Calculated properties

At the LAK on r2SCAN geometries level, an In atom (bonded to 5 O; to 6 O without the defect; 2.12 Å from the defect) at an O vacancy (charge +2; the missing O was bonded to 2 In and 1 Ga; nearest metals In at 2.1 Å, In at 2.5 Å, Ga at 2.6 Å, Ga at 3.2 Å and Zn at 3.6 Å) in low-density a-InGaZnO4 (ρ = 5.53 g/cm³) (remark: such values missed their lab check, which had only other elements; a learned potential made the glass; includes a lasting rearrangement of the glass; the sign means little, as η is near 1) shows a quadrupole coupling C_Q of ¹¹⁵In of 239 MHz. At the transition-state theory on optB88-vdW//r2SCAN+rVV10 level, H2O adsorbed on a full inhibitor layer of (dimethylamino)trimethylsilane (bound by SiMe3(NMe2) + H* → SiC3H9* + C2H7N; 2.5 per nm²) on amorphous HfO2 film surface with an areal OH density of 6.7/nm² (1.19 nm² periodic slab model) (remark: r2SCAN+rVV10 missed its lab check on layers' densities and losses; one patch of a glass that a learned potential made) shows a Arrhenius activation energy of molecular desorption (250 °C) of 0.84 eV, a log10 of the rate constant of molecular desorption in s⁻¹ (150 °C) of 6.5, a log10 of the rate constant of molecular desorption in s⁻¹ (250 °C) of 8.4, a log10 of the rate constant of molecular desorption in s⁻¹ (350 °C) of 9.7 and a log10 of the rate constant of molecular desorption in s⁻¹ (450 °C) of 10.6. According to RPBE//rev-vdW-DF2, the reaction chd* → cyclo[CH2CHCHCHCHCH]* + H* on Ru(0001) precovered with 9.8 O per nm² (1.02 nm² cell, chd: 1,3-cyclohexadiene) (remark: the layer rearranges into a higher form than its reference, and a lower one may exist; the reactant is unbound in this method, so this means little) has an activation barrier from the adsorbed reactant of 0.57 eV. According to r2SCAN+rVV10, XeF2 over Ir(111) partly covered by a (2×2) O adlayer of one-quarter monolayer in fcc threefold hollows (adsorbed without dissociation, 0.98/nm²) (remark: at best metastable, as a reacted form is lower in r2SCAN+rVV10) has a net Bader charge on the adsorbate of -0.01 e and a work function change on adsorption of -0.22 eV. According to r2SCAN, a Zn atom (bonded to 4 O; 3.87 Å from the defect) at an O vacancy (charge +2; the missing O was bonded to 1 Ga and 3 Zn; nearest metals Zn at 2.0 Å, Zn at 2.5 Å, Zn at 2.7 Å, Ga at 2.8 Å and Ga at 3.1 Å) in a-In–Ga–Zn–O with cation ratio In:Ga:Zn = 1:3:6 (remark: such values missed their lab check; a learned potential made the glass; includes a lasting rearrangement of the glass) has a quadrupole coupling C_Q of ⁶⁷Zn of -24.3 MHz and a field-gradient asymmetry η of 0.85. At the r2SCAN+rVV10 level, the reaction N-Hf(C5H5)(NMe2)2* + NH3 + NH3 → N-Hf(C5H5)(NH2)(NMe2)* + HNMe2 + NH3 (co-reactant's ligand exchange; following N-H* + HfCp(NMe2)3 → N-Hf(C5H5)(NMe2)2* + HNMe2; the grafted Hf is bonded to one NH of the surface) on β-Si3N4(0001) with 6.0 NH2 and 6.0 NH per nm² (1.50 nm² cell) shows a Bader charge of the reacting Hf atom at the transition state of 2.42 e. At the r2SCAN level, an unsupported (110) film with a thickness of 1.17 nm, made of cubic Au (Fm-3m, no. 225) (8 ML thick) (remark: this method missed its lab check on elements' work functions) shows a work function of 5.01 eV. At the PBE0-D3(BJ)//ωB97X-D3(BJ) level, the gas-phase dissociation PHMe2 → PHMe + CH3 (remark: not checked against measurements) shows a bond dissociation energy at 0 K of 2.99 eV.